Computed values

LiZnSc4Ni2 (P4/mmm) by PET-OMat-S (machine-learned potential) → excess enthalpy over a mechanical mixture of P4/mmm LiSc2Ni and P4/mmm ZnSc2Ni -11.48 meV per atom